Simulation summary

HISS predicts that V_Si near the interface of SiO2 on the 4H polytype of SiC, (1-100) face (4H-SiC side of interface 2, 1.1 Å deep, C_3O_1 site) (remark: one site in one model; includes a wider rearrangement of the stack; its rebonding leaves an atom further out short of a bond; not converged with the cell's size; a broken-symmetry spin state; the same calculation in HSE06 missed its lab check) has a position of the -2/-3 charge transition level relative to the valence-band maximum of 4H-SiC of 3.32 eV.